Computed values

Q: What does r2SCAN give for ordered Cd0.5Hg0.5S [P-4m2, tetragonal] (remark: without LO-TO splitting)?
A: The highest-frequency Γ mode without LO–TO splitting is 279 cm^-1.

Task: estimate the MACE-MPA-0 (machine-learned potential) result for La2YLuO6 [P21/c] (remark: without LO-TO splitting).
Answer: highest-frequency Γ mode without LO–TO splitting 590 cm^-1

Task: estimate the LDA result for NbGe [Fm-3m, cubic] (remark: without LO-TO splitting).
Answer: highest-frequency Γ mode without LO–TO splitting 271 cm^-1

Q: What does LDA give for SnPbZr2O6 [Pmm2] (remark: without LO-TO splitting)?
A: The highest-frequency Γ mode without LO–TO splitting is 729 cm^-1.

Task: estimate the PET-OMAD-S (machine-learned potential) result for TiTa5C6 [P-3m1, trigonal] (remark: without LO-TO splitting).
Answer: highest-frequency Γ mode without LO–TO splitting 702 cm^-1

Q: What does PBEsol give for ordered ZnS0.5Te0.5 [P3m1, trigonal] (remark: without LO-TO splitting)?
A: The highest-frequency Γ mode without LO–TO splitting is 309 cm^-1.

Q: What does SevenNet-l3i5 (machine-learned potential) give for BeCl2 [P3121] (remark: without LO-TO splitting)?
A: The highest-frequency Γ mode without LO–TO splitting is 558 cm^-1.

Q: What does r2SCAN give for half-Heusler TiPtGe (+1% biaxial strain in the (111) plane, other dimensions held) (remark: without LO-TO splitting)?
A: The highest-frequency Γ mode without LO–TO splitting is 241 cm^-1.